[ωB97X-D3(BJ)] gaseous In(AsH3)⁻, triplet, anion of: (arsine)indium: zero-point energy = 0.602 eV, lowest harmonic wavenumber = 108 cm-1, highest harmonic wavenumber = 2143 cm-1